Task: estimate the r²SCAN result for RbK3Ta4O12 in Im-3m, no. 229.
Answer: r2SCAN-calculated ε_inf 4.88

Q: What does r²SCAN give for MgAl2SiF12 in R-3, no. 148?
A: The r2SCAN-calculated ε_inf is 1.95.

Q: What does r²SCAN give for Ba7Cd2Zn4Hf4O21 in C2/m, no. 12?
A: The r2SCAN-calculated ε_inf is 4.38.

Task: estimate the r²SCAN result for BeAl4S7 in Cc, no. 9.
Answer: r2SCAN-calculated ε_inf 4.57